When Cs2K2HfSe4 (C222) is calculated with DFT-LDA, the electron effective mass m* is 0.44 m0.
When RuPt6Ni (P4/mmm) is calculated with PBEsol+DMFT, the highest long-lived on-site d-electron moment in the paramagnetic (PM) phase is 0.573 μ_B, the largest instantaneous d-shell moment m_inst is 1.696 μ_B and the quasiparticle mass enhancement 1/Z is 1.396.
We ran PBEsol+SOC on Ba2IrZnO6 (Fm-3m) (remark: doubtful) and found that its density of states within about 0.2 eV of the Fermi energy is 0.536 states/eV per atom, its highest spin magnetic moment among all atomic sites is 0.719 μ_B and its maximum on-site orbital magnetic moment (absolute value) is 0.072 μ_B.
We ran r2SCAN-L on Co3Ni2 (P-3m1) and found that its magnetic moment is 1.25 μB/atom. Experimentally, Co0.6Ni0.4 (alloy, Fm-3m) has a saturation moment per atom of 1.33 μB.
When Ir5Au (Cmmm) is calculated with DFT-LDA, the density of states within about 0.2 eV of the Fermi energy is 1.305 states/eV per atom.
When V2CrMo3Mn6 (I4mm) (at 1.5 GPa) is calculated with DFT (PBEsol), the density of states within about 0.4 eV of the Fermi energy is 1.079 states/eV per atom.
When BeHgZn3S5 (Imm2) is calculated with DD-r2SCANH, the calculated smallest direct gap is 2.851 eV.
We ran DFT (PBEsol) on Ca2InBi5 (I4/mmm) and found that its lowest zone-centre optic mode frequency (negative when imaginary) is 36.60 cm⁻¹.
We ran DFT (PBEsol) on RhCo3Ag3Au (P-4m2) (constrained to the RhCo3Ag3Cu lattice) and found that its reflectivity at 589 nm is 67.83 %, its 589 nm refractive index is 2.332, its imaginary refractive index (589 nm) is 4.230, its 193 nm refractive index is 1.135 and its imaginary refractive index (193 nm) is 1.523.
When ordered Mg0.25Zn0.75Se0.25Te0.75 (R3m) (constrained to the MgCd3SeTe3 lattice) is calculated with B1WC, the calculated bandgap is 1.64 eV.
We ran DFT (PBEsol) on 2H-SrNiO3 (-1.5% [1-100] uniaxial strain) and found that its cell volume per atom is 11.6 Å³ per atom.
We ran HISS on Hf2Zr4RuSn2 (Amm2) and found that its density of states within about 0.2 eV of the Fermi energy is 0.659 states/eV per atom.
When Sr2TeSe2 (I4/mmm) is calculated with MACE-MPA-0 (machine-learned potential), the elastic stiffness c11 is 85.77 GPa, the elastic stiffness c12 is 31.65 GPa, the elastic stiffness c13 is 7.50 GPa, the elastic stiffness c33 is 88.99 GPa and the elastic stiffness c44 is -32.98 GPa.
We ran hybrid DFT (HSE06) on ZnSnGePAs (P1) and found that its calculated smallest direct gap is 0.683 eV.
We ran r2SCAN+D4 on Bi4Se3Te3 (R3m) (remark: doubtful: it includes the strain energy of another functional's geometry) and found that its formation energy from the elements is -0.36 eV per atom.
When Ta4InSnC2 (P-6m2) is calculated with hybrid DFT (HSE06), the lowest zone-centre optic mode frequency (negative when imaginary) is 54.60 cm⁻¹.